Calculated properties

Compound  Space group  Case  Method  Defect formation energy at mid-gap under the most favorable growth conditions [eV]  Energy to form the interstitial from its elemental reservoir at a mid-gap Fermi level [eV]
Sc3IrO6  R-3  interstitial lithium atom  the study of a defect (r2SCAN, against HSE06's band edges)  2.67  0.03